Computed values

non-crystalline In–Ga–Zn oxide with [In]:[Ga]:[Zn] = 2:1:2, O atom (neighbours Ga at 1.85 Å (which has 4 O), Zn at 1.86 Å (3 O), Zn at 1.92 Å (4 O); 3.38 Å from the defect) at an O vacancy holding one H (charge +1; as H on metal; the missing O was bonded to 2 In and 1 Zn; nearest metals In at 2.1 Å, Zn at 2.5 Å, Zn at 2.6 Å, In at 2.7 Å and Zn at 3.2 Å) / HSE06 ΔSCF on r2SCAN geometries (remark: not checked against measurements; a learned potential made the glass; without the cell's charged background, about 0.2 eV higher per unit of positive charge) / ΔBE(O 1s) relative to the O mean in the defect-free film: -0.17 eV
amorphous Zr2Al2O7, reaction Zr-O + H2 → Zr-H + H-O of one molecule with one Zr-O bond, at one 2.23 Å bond picked for a low transition state, with the attacked Zr bonded to 7 O, and the leaving O to 3 Zr at angles of 87° and 146° to the bond / r2SCAN+rVV10 (remark: this method missed its lab check on reaction energies; a learned potential made the glass; other bonds change too; the search is unsure in glasses with a metal) / overall reaction energy from the free gas molecule and guest-free glass to the product (negative if downhill): 0.66 eV
La- and W-codoped o-Hf₀.₅Zr₀.₅O₂ (Pca2₁), La at 6.25% and W at 3.12% of the cation sublattice, stress-free, one quasi-random Zr15Hf14La2WO64 cell, uniform polarization reversal with oxygen crossing the cation planes, through Pbcm / r2SCAN+rVV10 (remark: not checked against measurements) / switching barrier E_b: 139.1 meV per formula unit / relative energy of the reversed state (initial state = 0, dopants not redistributed): 3.8 meV per formula unit / c-axis spontaneous polarization, half the polarization change on switching: 67.6 μC cm⁻²
rutile SnO₂, fluorine–gallium defect pair (FO–GaSn), in its lowest form at each charge / HSE06 (remark: not checked against measurements) / algebraically smallest eigenvalue of P_ij, the elastic dipole tensor, in the 0 charge state (positive if the crystal expands): -9.3 eV / middle principal value of the elastic dipole tensor P_ij at q = 0 (positive = expands the crystal): -6.5 eV / elastic dipole tensor, max. principal value (q = 0, > 0 for expansion): 0.4 eV
GeO₂/Ge(001) stack, O atom (bonded to 2 Ge at 1.74 to 1.78 Å with an angle of 140°; 3.7 Å from the defect's centre; 1.8 Å into the amorphous GeO2 from the interface) at a Ge dangling bond (backed by three Ge) (charge 0; spin moment 1 μB; 0.8 Å into the Ge from the interface) in a stack / r2SCAN ΔSCF on HSE06 geometries (remark: atoms' shifts narrowly missed their lab check; one small model of the interface; the mean of any spin-split line) / ΔBE (O 1s, same atom, with defect minus without): -0.03 eV
amorphous gallium-zinc oxide (1:5 Ga:Zn), Ga atom (bonded to 4 O at 1.82 to 1.87 Å), defect-free, quenched sample 7 / LAK on r2SCAN geometries (remark: such values missed their lab check; a learned potential made the glass; the sign means little, as η is near 1) / ⁷¹Ga C_Q: 7.9 MHz
amorphous In-Zn oxide (In:Zn = 2:1), Zn atom (neighbours O at 1.94, 1.95 and 1.99 Å; H at 1.80 Å; nearest metal Zn at 2.92 Å; 1.8 Å from the defect) at an O vacancy holding one H (charge -1; as H on metal; the missing O was bonded to 2 In and 2 Zn; nearest metals Zn at 1.8 Å, In at 1.8 Å, Zn at 2.3 Å, In at 2.3 Å and Zn at 3.3 Å) / r²SCAN (remark: such values missed their lab check; a learned potential made the glass; the structure isn't a minimum in HSE06; it may ionize in a larger cell; metals trap two of the electrons, and in HSE06 such forms are almost never as stable as charge +1) / ⁶⁷Zn quadrupole coupling C_Q (eQV_zz/h): 31.1 MHz / electric-field-gradient (EFG) asymmetry η: 0.53
Si(001)-2×1 with adsorbed H on all spectator sites, band of the umbrella of GeH3 bonded to Ge (one mode per cell) at the reacting site after the step Ge2H6(g) → Ge2H5* + H* (at the two atoms of one dimer (bare Si and bare Ge)), 2.4 nm² cell / PBEsol (remark: the product may have lower forms) / ω_harm: 745 cm^-1